interstitial O near the Si(001)/HfO2 interface, 0.5 Å into the amorphous HfO2 from interface 1, the upper (001) face of Si against HfO2, bonded to 1 Hf + 2 Si at charge 0, bonded to 1 Hf + 1 Si at charge -2 by HSE (remark: one site in one model; one charge is only metastable; its rebonding leaves an atom further out short of a bond; the defect moves or rebonds away from this site; not converged with the cell's size; this method missed its lab check; includes rebonding) => vertical CTL (-1 → 0) referenced to the Si VBM 0.54 eV, reorganization energy in the final charge state, q = -1 → 0 3.35 eV, mass-weighted distortion ΔQ (0/-1) 14.4 amu^½ Å
Si-site vacancy close to the interface of a HfO2/SiO2 bilayer on Si(110), at a depth of 6.5 Å in the Si from interface 1, between its upper (110) surface and SiO2, site bound to 4 Si by HSE (remark: one site in one model; a nearby site is lower; a lower state of another sort isn't counted; a broken-symmetry spin state; this method missed its lab check; includes rebonding) => vertical CTL (0 → -1) referenced to the Si VBM 0.96 eV, reorganization energy in the final charge state, q = 0 → -1 0.24 eV, vertical CTL (-1 → 0) referenced to the Si VBM 0.51 eV, reorganization energy in the final charge state, q = -1 → 0 0.21 eV, mass-weighted distortion ΔQ (0/-1) 2.3 amu^½ Å